At the r2SCAN on HSE06 geometries level, interstitial N in wurtzite GaN in P63mc (charge +2, spin 1/2, about C1 symmetry, nucleus: Ga with 4 N at 1.88 to 2.05 Å, 2.7 Å from the atom with the most spin) shows a nuclear quadrupole coupling constant (NQCC) of gallium-69 of 67.2 MHz and a net spin within the atom's Voronoi cell of 0.033 electrons.